Relaxed structures from a DFT study of the reaction InCl3(g) → InCl2* + Cl* (dissociative adsorption) at two bonded surface atoms (bare Ge and bare Ge) on otherwise H-covered Ge(110)

They can include metastable forms and reference structures, such as a clean host or a free molecule. Learned potentials proposed many of the starting structures, and made any amorphous part.

A slab (Cl3Ge60H22In), relaxed in r2SCAN+rVV10 with the first 24 atoms held:
86
Lattice="12.0007 0 0 0 11.3144 0 0 0 27.5" pbc="T T F"
H 0 0.889 6
H 4 0.889 6
H 8.001 0.889 6
H 2 3.354 6
H 6 3.354 6
H 10.001 3.354 6
H 0 6.546 6
H 4 6.546 6
H 8.001 6.546 6
H 2 9.011 6
H 6 9.011 6
H 10.001 9.011 6
Ge 0 0 7.257
Ge 4 0 7.257
Ge 8.001 0 7.257
Ge 2 4.243 7.257
Ge 6 4.243 7.257
Ge 10.001 4.243 7.257
Ge 0 5.657 7.257
Ge 4 5.657 7.257
Ge 8.001 5.657 7.257
Ge 2 9.9 7.257
Ge 6 9.9 7.257
Ge 10.001 9.9 7.257
Ge 4.001 1.416 9.237
Ge 8.002 1.423 9.231
Ge 11.999 1.418 9.237
Ge 2.002 2.829 9.242
Ge 5.999 2.83 9.234
Ge 10.002 2.831 9.236
Ge 0.002 7.069 9.235
Ge 3.998 7.07 9.241
Ge 8 7.069 9.236
Ge 1.999 8.484 9.236
Ge 6.002 8.481 9.235
Ge 10 8.478 9.232
Ge 8.009 0.009 11.218
Ge 2 4.241 11.248
Ge 6.003 4.24 11.227
Ge 10 4.24 11.232
Ge 4.004 5.661 11.246
Ge 8.001 5.658 11.232
Ge 11.998 5.658 11.23
Ge 1.996 9.906 11.221
Ge 6.013 9.91 11.213
Ge 9.993 9.893 11.219
Ge 4.003 11.309 11.224
Ge 11.99 11.308 11.22
Ge 4.022 1.385 13.23
Ge 8.004 1.401 13.224
Ge 11.969 1.378 13.23
Ge 1.99 2.744 13.208
Ge 6.007 2.816 13.207
Ge 9.996 2.828 13.229
Ge 8.003 7.062 13.231
Ge 11.993 7.091 13.207
Ge 4.016 7.155 13.196
Ge 1.986 8.516 13.225
Ge 6.036 8.52 13.213
Ge 9.989 8.496 13.222
Ge 2.014 4.354 15.033
Ge 4.033 5.697 15.133
Ge 5.989 4.241 15.171
Ge 9.992 4.255 15.206
Ge 7.984 5.634 15.21
Ge 11.971 5.668 15.182
Ge 1.999 9.919 15.216
Ge 6.009 9.914 15.206
Ge 9.997 9.904 15.21
Ge 4.007 11.29 15.216
Ge 8.006 11.299 15.21
Ge 11.993 11.289 15.22
H 8.009 0.897 16.449
H 11.985 0.897 16.45
H 5.934 3.367 16.432
H 0.058 6.532 16.449
H 1.999 8.998 16.448
H 6.013 8.983 16.435
H 9.986 8.988 16.447
H 4.02 0.886 16.453
H 10.017 3.365 16.46
H 7.969 6.527 16.461
Cl 2.247 3.489 17.119
In 3.637 6.077 17.67
Cl 1.915 7.184 18.806
Cl 5.393 5.403 19.074

A slab (Cl3Ge60H22In), relaxed in r2SCAN+rVV10 with the first 24 atoms held:
86
Lattice="12.0007 0 0 0 11.3144 0 0 0 27.5" pbc="T T F"
H 0 0.889 6
H 4 0.889 6
H 8.001 0.889 6
H 2 3.354 6
H 6 3.354 6
H 10.001 3.354 6
H 0 6.546 6
H 4 6.546 6
H 8.001 6.546 6
H 2 9.011 6
H 6 9.011 6
H 10.001 9.011 6
Ge 0 0 7.257
Ge 4 0 7.257
Ge 8.001 0 7.257
Ge 2 4.243 7.257
Ge 6 4.243 7.257
Ge 10.001 4.243 7.257
Ge 0 5.657 7.257
Ge 4 5.657 7.257
Ge 8.001 5.657 7.257
Ge 2 9.9 7.257
Ge 6 9.9 7.257
Ge 10.001 9.9 7.257
Ge -0.001 1.419 9.235
Ge 4.001 1.417 9.236
Ge 8.002 1.422 9.232
Ge 2.002 2.83 9.241
Ge 5.999 2.83 9.235
Ge 10.001 2.832 9.237
Ge 0.002 7.07 9.234
Ge 3.999 7.071 9.242
Ge 8 7.069 9.235
Ge 1.999 8.484 9.238
Ge 6.002 8.482 9.236
Ge 9.999 8.477 9.231
Ge 8.009 0.008 11.219
Ge 1.997 4.24 11.246
Ge 6.003 4.242 11.229
Ge 10 4.242 11.232
Ge 4.001 5.66 11.248
Ge 8.002 5.66 11.231
Ge 11.998 5.659 11.228
Ge 1.997 9.906 11.225
Ge 6.012 9.908 11.218
Ge 9.994 9.892 11.218
Ge 4.005 11.309 11.221
Ge 11.989 11.305 11.214
Ge 4.015 1.384 13.225
Ge 8.012 1.405 13.223
Ge 11.966 1.382 13.215
Ge 1.985 2.747 13.197
Ge 6.008 2.809 13.206
Ge 9.998 2.839 13.233
Ge 8.005 7.073 13.225
Ge 11.995 7.083 13.209
Ge 4.012 7.156 13.208
Ge 1.979 8.514 13.231
Ge 6.033 8.523 13.227
Ge 9.998 8.498 13.224
Ge 3.988 5.546 15.032
Ge 1.968 4.203 15.138
Ge 6.032 4.232 15.179
Ge 10.015 4.269 15.212
Ge 8.008 5.649 15.202
Ge 0.012 5.659 15.175
Ge 1.995 9.925 15.217
Ge 6.009 9.925 15.218
Ge 9.996 9.915 15.21
Ge 4.002 11.295 15.216
Ge 8.005 11.31 15.211
Ge 11.993 11.3 15.207
H 4.004 0.901 16.448
H 8.015 0.91 16.448
H 11.989 0.917 16.437
H 5.948 3.369 16.446
H 0.067 6.533 16.437
H 6.017 9 16.447
H 9.993 9.003 16.449
H 10.026 3.376 16.463
H 7.976 6.543 16.453
H 1.982 9.014 16.454
Cl 3.76 6.413 17.117
In 2.385 3.823 17.672
Cl 4.115 2.712 18.791
Cl 0.648 4.497 19.097

A slab (Cl3Ge60H22In), relaxed in r2SCAN+rVV10 with the first 24 atoms held:
86
Lattice="12.0007 0 0 0 11.3144 0 0 0 27.5" pbc="T T F"
H 0 0.889 6
H 4 0.889 6
H 8.001 0.889 6
H 2 3.354 6
H 6 3.354 6
H 10.001 3.354 6
H 0 6.546 6
H 4 6.546 6
H 8.001 6.546 6
H 2 9.011 6
H 6 9.011 6
H 10.001 9.011 6
Ge 0 0 7.257
Ge 4 0 7.257
Ge 8.001 0 7.257
Ge 2 4.243 7.257
Ge 6 4.243 7.257
Ge 10.001 4.243 7.257
Ge 0 5.657 7.257
Ge 4 5.657 7.257
Ge 8.001 5.657 7.257
Ge 2 9.9 7.257
Ge 6 9.9 7.257
Ge 10.001 9.9 7.257
Ge 4 1.414 9.234
Ge 8.003 1.414 9.238
Ge 11.998 1.413 9.239
Ge 1.998 2.823 9.235
Ge 6.002 2.822 9.231
Ge 10.001 2.827 9.235
Ge -0.001 7.072 9.238
Ge 4 7.073 9.237
Ge 8.002 7.072 9.24
Ge 1.999 8.484 9.234
Ge 6.001 8.484 9.235
Ge 10.001 8.489 9.242
Ge 0.004 0.008 11.24
Ge 7.997 0.007 11.237
Ge 2.005 4.246 11.225
Ge 5.994 4.248 11.214
Ge 10.002 4.238 11.228
Ge -0.001 5.655 11.232
Ge 3.999 5.669 11.236
Ge 8.003 5.652 11.232
Ge 1.995 9.897 11.226
Ge 6.006 9.894 11.228
Ge 10 9.902 11.241
Ge 4.001 11.303 11.216
Ge 0.001 1.418 13.248
Ge 4 1.391 13.215
Ge 8 1.416 13.243
Ge 2.016 2.824 13.233
Ge 5.986 2.818 13.206
Ge 10.001 2.828 13.224
Ge 0.005 7.073 13.223
Ge 7.993 7.058 13.231
Ge 2.014 8.476 13.208
Ge 5.989 8.468 13.209
Ge 9.995 8.479 13.235
Ge 3.998 7.034 13.262
Ge 2.188 4.519 15.007
Ge 5.839 4.471 15.016
Ge 10.01 4.236 15.207
Ge 0.01 5.63 15.21
Ge 8.001 5.619 15.224
Ge 1.995 9.894 15.188
Ge 6.007 9.881 15.188
Ge 9.996 9.913 15.204
Ge 0.002 11.288 15.209
Ge 4.008 11.252 15.166
Ge 7.989 11.289 15.207
Ge 4.014 6.09 15.574
H 5.857 3.357 16.328
H 4.028 0.827 16.415
H 2.004 9.001 16.44
H 6.002 8.992 16.443
H 7.975 0.869 16.461
H 11.997 0.864 16.464
H 10.022 3.336 16.455
H 0.028 6.536 16.454
H 7.974 6.525 16.467
H 9.993 9.015 16.455
Cl 2.357 3.113 17.04
In 4.725 3.256 17.849
Cl 5.236 1.255 18.92
Cl 4.985 5.22 19.059
